TaSe₃(201̄) (#11); r2SCAN+rVV10; work function 5.42 eV